Simulation summary

- OH-covered (0001) face of α-Al2O3 bearing 15.3 bridging OH groups per square nanometre, ordered monolayer of the aminosilane C15H33NSi (O-H* + R-SiMe2(NMe2) → O-SiMe2R* + HNMe2, R = undec-10-enyl), molecules packed at 3.41 per nm², 2 to a cell: rev-vdW-DF2 (remark: this kind of calculation missed its lab check) monolayer thickness (from the uncoated surface's top atom to the molecules', not counting H) 11.6 Å
- clean Cu(110), ordered monolayer of the thiol C10H5F17S (R-SH → RS* + ½ H2, R = 1H,1H,2H,2H-perfluorodecyl), molecules packed at 2.79 per nm², 1 to a cell: rev-vdW-DF2 (remark: this kind of calculation missed its lab check; without the metal adatoms that real thiolates bind) monolayer thickness (from the uncoated surface's top atom to the molecules', not counting H) 11.6 Å
- clean Ir(111), ordered monolayer of the carboxylic acid C11H5F17O2 (R-COOH → RCOO* + ½ H2, R = 1H,1H,2H,2H-perfluorodecyl), molecules packed at 2.62 per nm², 1 to a cell: rev-vdW-DF2 (remark: this kind of calculation missed its lab check) monolayer thickness (from the uncoated surface's top atom to the molecules', not counting H) 12.5 Å
- clean Ag(111), ordered monolayer of the thiol C6HF5S (R-SH → RS* + ½ H2, R = pentafluorophenyl), molecules packed at 3.97 per nm², 2 to a cell: rev-vdW-DF2 (remark: this kind of calculation missed its lab check; without the metal adatoms that real thiolates bind) monolayer thickness (from the uncoated surface's top atom to the molecules', not counting H) 7.3 Å
- bare ZrN(100) surface, ordered monolayer of the thiol C10H5F17S (R-SH → RS* + ½ H2, R = 1H,1H,2H,2H-perfluorodecyl), molecules packed at 2.73 per nm², 2 to a cell: rev-vdW-DF2 (remark: this kind of calculation missed its lab check) monolayer thickness (from the uncoated surface's top atom to the molecules', not counting H) 12.2 Å
- clean Re(0001), ordered monolayer of the thiol C10H5F17S (R-SH → RS* + ½ H2, R = 1H,1H,2H,2H-perfluorodecyl), molecules packed at 3.05 per nm², 1 to a cell: rev-vdW-DF2 (remark: this kind of calculation missed its lab check) monolayer thickness (from the uncoated surface's top atom to the molecules', not counting H) 12.5 Å
- clean Rh(111), ordered monolayer of the carboxylic acid C12H24O2 (R-COOH → RCOO* + ½ H2, R = undecyl), molecules packed at 4.02 per nm², 1 to a cell: rev-vdW-DF2 (remark: this kind of calculation missed its lab check) monolayer thickness (from the uncoated surface's top atom to the molecules', not counting H) 13.1 Å
- clean Ta(110), ordered monolayer of the sulfonic acid C10H5F17O3S (R-SO3H → RSO3* + ½ H2, R = 1H,1H,2H,2H-perfluorodecyl), molecules packed at 3.72 per nm², 2 to a cell: rev-vdW-DF2 (remark: this kind of calculation missed its lab check) monolayer thickness (from the uncoated surface's top atom to the molecules', not counting H) 16.4 Å
- clean Ni(111), ordered monolayer of the amine C8H19N (R-NH2 → RNH2*, R = octyl), molecules packed at 3.85 per nm², 1 to a cell: rev-vdW-DF2 (remark: this kind of calculation missed its lab check) monolayer thickness (from the uncoated surface's top atom to the molecules', not counting H) 8.4 Å
- bare GaN(10-10), ordered monolayer of the thiol C11H24OS (R-SH → RS* + H*, R = 11-hydroxyundecyl, H* on a surface anion), 2.43 molecules per nm², 2 per cell: rev-vdW-DF2 (remark: this kind of calculation missed its lab check) monolayer thickness (from the uncoated surface's top atom to the molecules', not counting H) 9.0 Å
- bare CoSi2(111), ending in a Si-Co-Si trilayer, ordered monolayer of the thiol C6H6S (R-SH → RS* + ½ H2, R = phenyl), molecules packed at 3.28 per nm², 2 to a cell: rev-vdW-DF2 (remark: this kind of calculation missed its lab check) monolayer thickness (from the uncoated surface's top atom to the molecules', not counting H) 4.5 Å